Task: estimate the r2SCAN result for CaHfRh2 (space group P4/mmm).
Answer: width of hyperbolic range 0.00 eV and mean interband ε2 from 800 to 2500 nm 38

Task: estimate the r2SCAN result for Ca1 Ir2 Zn4 (space group I4/mmm).
Answer: width of hyperbolic range 0.00 eV and mean interband ε2 from 800 to 2500 nm 40

Task: estimate the r2SCAN result for Au3 Ca1 Zn2 (space group Cmcm).
Answer: width of hyperbolic range 0.00 eV and mean interband ε2 from 800 to 2500 nm 39

Q: What does r2SCAN give for Ga8 Ir1 Y2 (space group P4/mmm)?
A: The width of hyperbolic range is 0.00 eV and the mean interband ε2 from 800 to 2500 nm is 38.